r2SCAN+rVV10 on rescaled rev-vdW-DF2 geometries run on Ga in place of one Nb atom 0.7 Å below the Si-terminated NbSi2(10-12) surface (remark: the same calculation in rev-vdW-DF2 missed its lab check on pure metals) finished: substitution energy (Ga taken from gaseous GaH3 minus 3/2 H2, Nb returned to solid Nb) = 0.18 eV, segregation energy (from the like site 4.1 Å deep, negative if this site is favored) = -2.45 eV
BEEF-vdW on rescaled rev-vdW-DF2 geometries run on single B-for-Ta substitution 0.6 Å deep in the N-terminated ε-TaN(10-11) slab, B shifts off the site during geometry optimization (remark: the same calculation in rev-vdW-DF2 missed its lab check on pure metals) finished: substitution energy (B taken from gaseous BH3 minus 3/2 H2, Ta returned to solid Ta) = 0.50 eV, segregation energy (from the like site 3.7 Å deep, negative if this site is favored) = -2.87 eV
RPBE on rescaled rev-vdW-DF2 geometries run on W in place of one Rh atom 1.2 Å below the Rh(110) surface (remark: the same calculation in rev-vdW-DF2 missed its lab check on pure metals) finished: substitution energy (W taken from solid W, Rh returned to solid Rh) = -1.24 eV, segregation energy (from the like site 5.2 Å deep, negative if this site is favored) = -0.17 eV
rev-vdW-DF2 run on one silver atom incorporated on the nickel sublattice of NiSi at 4.0 Å below the Ni/Si-terminated (111) face, axes chosen so that b < a < c (remark: this method missed its lab check on pure metals) finished: substitution energy (Ag taken from solid Ag, Ni returned to ferromagnetic solid Ni) = 2.30 eV
BEEF-vdW on rescaled rev-vdW-DF2 geometries run on substitutional Pt at a top-layer Al site of the Al/Co-terminated CoAl(110) surface (remark: the same calculation in rev-vdW-DF2 missed its lab check on pure metals) finished: substitution energy (Pt taken from solid Pt, Al returned to solid Al) = 1.06 eV
rev-vdW-DF2 run on S substituting for one Ta atom at a depth of 2.2 Å in Ta(110) (remark: this method missed its lab check on pure metals) finished: substitution energy (S taken from gaseous H2S minus H2, Ta returned to solid Ta) = -0.05 eV, segregation energy (from the like site 4.6 Å deep, negative if this site is favored) = -0.05 eV
rev-vdW-DF2 run on IrSi(011) slab with one Sb atom substituted at the Ir site 0.8 Å below its Si-terminated surface, lattice constants ordered b < a < c, antimony displaced from the site upon relaxation (remark: this method missed its lab check on pure metals; metastable, as the impurity lies lower away from the site) finished: substitution energy (Sb taken from gaseous SbH3 minus 3/2 H2, Ir returned to solid Ir) = -0.99 eV
r2SCAN+rVV10 on rescaled rev-vdW-DF2 geometries run on substitutional Ge on one Si site 0.6 Å below the Si-terminated C54-TiSi2(111) surface, lattice parameters a < b < c (remark: the same calculation in rev-vdW-DF2 missed its lab check on pure metals; the clean surface is partly reconstructed) finished: substitution energy (Ge taken from solid Ge, Si returned to solid Si) = -0.09 eV, segregation energy (from the like site 4.4 Å deep, negative if this site is favored) = -0.38 eV
RPBE on rescaled rev-vdW-DF2 geometries run on Ag_Cu in the outermost atomic layer of Cu(110) (remark: the same calculation in rev-vdW-DF2 missed its lab check on pure metals) finished: substitution energy (Ag taken from solid Ag, Cu returned to solid Cu) = -0.20 eV, segregation energy (from the like site 3.7 Å deep, negative if this site is favored) = -0.62 eV
r2SCAN+rVV10 on rescaled rev-vdW-DF2 geometries run on substitutional Ti at a lattice site 2.2 Å below the stepped Ir(211) surface (remark: the same calculation in rev-vdW-DF2 missed its lab check on pure metals) finished: substitution energy (Ti taken from solid Ti, Ir returned to solid Ir) = -3.25 eV, segregation energy (from the like site 4.6 Å deep, negative if this site is favored) = -0.55 eV
RPBE on rescaled rev-vdW-DF2 geometries run on substitutional Sn at a lattice site 0.8 Å below the stepped Ru(10-15) surface (remark: the same calculation in rev-vdW-DF2 missed its lab check on pure metals) finished: substitution energy (Sn taken from solid α-Sn, Ru returned to solid Ru) = -1.28 eV, segregation energy (from the like site 3.9 Å deep, negative if this site is favored) = -1.98 eV
RPBE on rescaled rev-vdW-DF2 geometries run on As in place of one Ru atom 4.2 Å below the Ru/Si-terminated CsCl-type RuSi(110) surface (remark: the same calculation in rev-vdW-DF2 missed its lab check on pure metals) finished: substitution energy (As taken from gaseous AsH3 minus 3/2 H2, Ru returned to solid Ru) = 3.94 eV
PBEsol on r2SCAN geometries run on Au on W's site in amorphous W2N, mean over sites (remark: not checked against measurements; a learned potential made the glass) finished: substitution energy (against bulk Au and bulk W) = 0.65 eV
r2SCAN+rVV10 on rescaled rev-vdW-DF2 geometries run on S in place of one Cu atom 1.0 Å below the Al-terminated θ-CuAl2(001) surface, S relaxes off the site (remark: the same calculation in rev-vdW-DF2 missed its lab check on pure metals) finished: substitution energy (S taken from gaseous H2S minus H2, Cu returned to solid Cu) = -1.01 eV
rev-vdW-DF2 run on Ga substituting for one Mo atom at a depth of 3.0 Å in Mo(100) (remark: this method missed its lab check on pure metals) finished: substitution energy (Ga taken from gaseous GaH3 minus 3/2 H2, Mo returned to solid Mo) = -1.66 eV
r²SCAN run on W substituted at the Ta position in non-crystalline Ni50Ta50, avg. over sites (remark: not checked against measurements; a learned potential made the glass; only 2 sites gave a value) finished: substitution energy (against bulk W and bulk Ta) = 0.30 eV
rev-vdW-DF2 run on TaSi2(10-12) slab with one O atom substituted at the Ta site 4.2 Å below its Si-terminated surface, O shifts off the site during geometry optimization (remark: this method missed its lab check on pure metals) finished: substitution energy (O taken from gaseous H2O minus H2, Ta returned to solid Ta) = 3.83 eV
BEEF-vdW on rescaled rev-vdW-DF2 geometries run on S_Al defect in the topmost plane of the Al-terminated (110) surface of Al3Ta (remark: the same calculation in rev-vdW-DF2 missed its lab check on pure metals) finished: substitution energy (S taken from gaseous H2S minus H2, Al returned to solid Al) = -0.09 eV, segregation energy (from the like site 5.3 Å deep, negative if this site is favored) = -1.95 eV
RPBE on rescaled rev-vdW-DF2 geometries run on (112) slab of tetragonal MoSi2 with one Zr atom substituted at the Mo site 1.1 Å below its Si-terminated surface (remark: the same calculation in rev-vdW-DF2 missed its lab check on pure metals) finished: substitution energy (Zr taken from solid Zr, Mo returned to solid Mo) = 0.30 eV, segregation energy (from the like site 5.0 Å deep, negative if this site is favored) = -0.88 eV
r²SCAN run on B substituted at the Ta position in non-crystalline Ru50Ta50, avg. over sites (remark: not checked against measurements; a learned potential made the glass; only 2 sites gave a value) finished: substitution energy (against bulk B and bulk Ta) = 1.14 eV
PBEsol on r2SCAN geometries run on Mo substituted at the Cu position in non-crystalline Cu50Zr50, avg. over sites (remark: not checked against measurements; a learned potential made the glass) finished: substitution energy (against bulk Mo and bulk Cu) = 0.85 eV
r2SCAN+rVV10 on rescaled rev-vdW-DF2 geometries run on O in place of one N atom in the top plane of the TiN(100) surface (remark: the same calculation in rev-vdW-DF2 missed its lab check on pure metals) finished: substitution energy (O taken from gaseous H2O minus H2, N returned to gaseous NH3 minus 3/2 H2) = -0.59 eV
BEEF-vdW on rescaled rev-vdW-DF2 geometries run on Si substituting for one W atom at a depth of 3.1 Å in W(100) (remark: the same calculation in rev-vdW-DF2 missed its lab check on pure metals) finished: substitution energy (Si taken from solid Si, W returned to solid W) = 0.43 eV, segregation energy (from the like site 4.6 Å deep, negative if this site is favored) = -0.48 eV
rev-vdW-DF2 run on substitutional C at the Rh site 2.3 Å below the Al/Rh-terminated RhAl(110) surface, C shifts off the site during geometry optimization (remark: this method missed its lab check on pure metals; metastable, as the impurity lies over 1 eV lower away from the site) finished: substitution energy (C taken from gaseous CH4 minus 2 H2, Rh returned to solid Rh) = 6.15 eV, segregation energy (from the like site 4.3 Å deep, negative if this site is favored) = -0.36 eV
BEEF-vdW on rescaled rev-vdW-DF2 geometries run on Mg in place of one Pt atom in the top plane of the Pt(111) surface (remark: the same calculation in rev-vdW-DF2 missed its lab check on pure metals) finished: substitution energy (Mg taken from solid Mg, Pt returned to solid Pt) = -2.26 eV, segregation energy (from the like site 4.6 Å deep, negative if this site is favored) = 0.20 eV
BEEF-vdW on rescaled rev-vdW-DF2 geometries run on one aluminum atom incorporated in MnP-type RhSi at the rhodium lattice site 0.5 Å below the (011) surface terminated by silicon, axes chosen so that b < a < c (remark: the same calculation in rev-vdW-DF2 missed its lab check on pure metals) finished: substitution energy (Al taken from solid Al, Rh returned to solid Rh) = 1.52 eV, segregation energy (from the like site 3.3 Å deep, negative if this site is favored) = 0.05 eV
r2SCAN+rVV10 on rescaled rev-vdW-DF2 geometries run on P in place of one Si atom 4.4 Å below the Si-terminated tetragonal WSi2(112) surface (remark: the same calculation in rev-vdW-DF2 missed its lab check on pure metals) finished: substitution energy (P taken from gaseous PH3 minus 3/2 H2, Si returned to solid Si) = -0.06 eV
r2SCAN+rVV10 on rescaled rev-vdW-DF2 geometries run on N in place of one Al atom in the top plane of the Al-terminated γ-TiAl(110) surface, indices of the four-atom cell, N relaxes off the site (remark: the same calculation in rev-vdW-DF2 missed its lab check on pure metals; the slab may have a lower magnetic state) finished: substitution energy (N taken from gaseous NH3 minus 3/2 H2, Al returned to solid Al) = 0.55 eV, segregation energy (from the like site 5.5 Å deep, negative if this site is favored) = -0.42 eV
rev-vdW-DF2 run on substitutional F at a top-layer Al site of the Al/Ru-terminated RuAl(110) surface, F shifts off the site during geometry optimization (remark: this method missed its lab check on pure metals) finished: substitution energy (F taken from gaseous HF minus ½ H2, Al returned to solid Al) = 2.09 eV, segregation energy (from the like site 4.2 Å deep, negative if this site is favored) = -3.57 eV
r2SCAN+rVV10 on rescaled rev-vdW-DF2 geometries run on CoSi2(111) slab with one C atom substituted at the Co site 0.7 Å below its Si-terminated surface (remark: the same calculation in rev-vdW-DF2 missed its lab check on pure metals; the thin clean slab is slightly more stable with its upper planes slid) finished: substitution energy (C taken from gaseous CH4 minus 2 H2, Co returned to ferromagnetic solid Co) = 3.97 eV, segregation energy (from the like site 3.8 Å deep, negative if this site is favored) = -0.33 eV
RPBE on rescaled rev-vdW-DF2 geometries run on single Cl_Si defect 0.4 Å beneath the Si-terminated ZrSi2(021) surface, axes c < a < b (remark: the same calculation in rev-vdW-DF2 missed its lab check on pure metals) finished: substitution energy (Cl taken from gaseous HCl minus ½ H2, Si returned to solid Si) = -0.61 eV, segregation energy (from the like site 5.3 Å deep, negative if this site is favored) = -2.90 eV
BEEF-vdW on rescaled rev-vdW-DF2 geometries run on Ni-terminated δ-Ni2Si(100) with Pt substituted for one Si atom 3.5 Å below the surface, axes chosen so that b < a < c (remark: the same calculation in rev-vdW-DF2 missed its lab check on pure metals; the clean slab may be magnetic) finished: substitution energy (Pt taken from solid Pt, Si returned to solid Si) = 2.07 eV